Calculated properties

Crystal & Space group & Method & Result & experiment \\
\hline
Pt$_5$TlAs & P4/mmm & r2SCAN meta-GGA & density 17.77 g/cm³; energy above competing phases 15 meV/atom; cohesive energy 4.94 eV/atom; states at Fermi level 0.17 per eV per atom & - \\
pirquitasite (Ag$_2$ZnSnS$_4$) & I$\bar{4}$ & r2SCAN meta-GGA & density 4.77 g/cm³; energy above competing phases -18 meV/atom & density = 4.822 g/cm³ (pirquitasite, calculated from X-ray cell, X-ray diffraction) \\
K$_2$BeSnSb$_2$ & R3m & r2SCAN meta-GGA & density 3.88 g/cm³; energy above competing phases 19 meV/atom; cohesive energy 2.70 eV/atom & - \\
NbO$_2$F & P2$_1$ & r2SCAN+rVV10 & density 4.14 g/cm³; cohesive energy 6.42 eV/atom & NbO2F (cubic, Pm-3m): density = 4 g/cm³ (298 K) \\
Na$_2$WO$_4$ & C2/c & r2SCAN meta-GGA & density 5.57 g/cm³; energy above competing phases 63 meV/atom; cohesive energy 5.35 eV/atom & - \\
Pb$_2$Ru(CN)$_6$ & P$\bar{3}$ & r2SCAN+rVV10 & density 4.51 g/cm³; energy above competing phases 162 meV/atom; cohesive energy 5.72 eV/atom & - \\
ScO(OH)·H$_2$O & Pmn2$_1$ & r2SCAN+D4 & density 2.15 g/cm³ & Sc(OH)3 (Im-3): density = 2.65 g/cm³ \\
LiPt$_2$Be & Fm$\bar{3}$m & r2SCAN meta-GGA & density 14.51 g/cm³; energy above competing phases 19 meV/atom; cohesive energy 4.91 eV/atom; states at Fermi level 0.22 per eV per atom & - \\
beta-Al$_2$TiO$_5$ & - & r2SCAN+rVV10 & density 3.74 g/cm³; energy above competing phases 32 meV/atom; cohesive energy 6.67 eV/atom & density = 3.7 g/cm³ \\
K$_2$PtP$_2$ & Cmcm & r2SCAN meta-GGA & density 4.53 g/cm³; cohesive energy 3.26 eV/atom; states at Fermi level 0.59 per eV per atom & - \\
Cs3Pt2Ge2Cl & Cmcm & r2SCAN+rVV10 & density 5.74 g/cm³; cohesive energy 3.87 eV/atom; states at Fermi level 0.194 per eV per atom & - \\
TiOsIrGa & F-43m & r2SCAN meta-GGA & density 14.68 g/cm³; energy above competing phases -39 meV/atom; cohesive energy 6.42 eV/atom & - \\
MnAs$_2$ & Pnnm & r2SCAN meta-GGA & density 6.13 g/cm³; energy above competing phases 21 meV/atom; cohesive energy 3.27 eV/atom; states at Fermi level 0.31 per eV per atom & - \\
VO$_2$F & Ima2 & r2SCAN+rVV10 & density 3.54 g/cm³; cohesive energy 5.55 eV/atom & - \\
Sr$_2$Ti$_2$O$_5$ & P4$_2$/mmc & r2SCAN meta-GGA & density 4.87 g/cm³; energy above competing phases 35 meV/atom; cohesive energy 6.22 eV/atom; states at Fermi level 0.28 per eV per atom & - \\
ZrGeTe & P4/nmm & r2SCAN meta-GGA & density 6.76 g/cm³; energy above competing phases -49 meV/atom; cohesive energy 4.84 eV/atom; states at Fermi level 0.22 per eV per atom & density = 7.51 g/cm³ (tetragonal, directly measured, not X-ray) \\
K$_2$BaO$_2$ & P$\bar{3}$m1 & r2SCAN+rVV10 & density 3.96 g/cm³; energy above competing phases 40 meV/atom; cohesive energy 3.77 eV/atom & - \\
Zn2Si2O3(PO4)2 & C2 & r2SCAN meta-GGA & density 2.91 g/cm³; energy above competing phases 17 meV/atom; cohesive energy 5.42 eV/atom & - \\
HgSn$_5$ & P6/mmm & r2SCAN meta-GGA & density 8.17 g/cm³; energy above competing phases 194 meV/atom; cohesive energy 2.60 eV/atom; states at Fermi level 0.42 per eV per atom & - \\
Y4SiSb2Br & I4/mmm & r2SCAN meta-GGA & density 5.26 g/cm³; energy above competing phases 45 meV/atom; states at Fermi level 0.29 per eV per atom & - \\
Y2NbRu3 & P4/mmm & r2SCAN meta-GGA & density 8.72 g/cm³; energy above competing phases 1 meV/atom; cohesive energy 5.95 eV/atom; states at Fermi level 0.29 per eV per atom & - \\
YbBeF$_4$ & I4$_1$/a & r2SCAN meta-GGA & density 6.36 g/cm³; energy above competing phases -20 meV/atom; cohesive energy 5.34 eV/atom & - \\
Rh$_2$AlSi & Fm$\bar{3}$m & r2SCAN meta-GGA & density 8.35 g/cm³; energy above competing phases 168 meV/atom; cohesive energy 5.62 eV/atom; states at Fermi level 0.46 per eV per atom & - \\
CsNi$_2$Sb$_2$ & C2/m & r2SCAN meta-GGA & density 5.96 g/cm³; energy above competing phases 31 meV/atom; cohesive energy 3.33 eV/atom; states at Fermi level 0.33 per eV per atom & - \\